Computed values

AlInHgSe4 (space group I-4); r²SCAN+rVV10 shifted to the HSE06 gap; refractive index at 589 nm (across c): 2.95; refractive index at 589 nm (along c): 2.94
Cu3TiSe4 (space group P-43m); DFT-r2SCAN; field gradient's asymmetry (Se): 0.00